Calculated properties

Ba4Hg2Te3 (space group P-3m1) by r²SCAN+rVV10, from the optical spectrum -> plasma energy of the free electrons 1.86 eV